The (0001) surface of CaZrAu2Ga2 (P-6m2) was studied in r2SCAN meta-GGA, where its work function φ equals 2.2 eV.